Calculated properties

Au5SiSb [P4/mmm, tetragonal] by N12 => average DOS within approximately ±0.4 eV of the Fermi level 0.275 states/eV per atom
W2TiMoTe8 [Pmm2, orthorhombic], neutral Te antisite on the W site (TeW) (site 1 of 2), 24-atom cell by rev-vdW-DF2 => average DOS within approximately ±0.4 eV of the Fermi level 0.591 states/eV per atom